First-principles data

Formula & System & Functional & Remark & ¹⁷O NMR quadrupolar coupling parameter C_Q [MHz] & EFG asymmetry parameter η \\
\hline
amorphous InGaZnO$_{4}$ & O atom (bonded to 1 In and 3 Zn; 2.91 Å from the defect) at interstitial H (charge -1; as H on metal; nearest metals Zn at 1.6 Å, Ga at 1.9 Å, Zn at 2.7 Å, Zn at 3.0 Å and Zn at 3.6 Å) & r2SCAN & such values missed their lab check; a learned potential made the glass; usually not the lowest form at this charge & 3.27 & 0.47 \\